crystal	method	shortest bond from adsorbate C to surface Ru [Å]	shortest bond from adsorbate H to surface Ru [Å]	longest C-H bond length within the adsorbate [Å]	longest C-C bond length within the adsorbate [Å]
Ru(0001) with adsorbed cyclo-CH2CH2CH2CH2CH2CH2CHCH	rev-vdW-DF2	2.18	1.90	1.17	1.54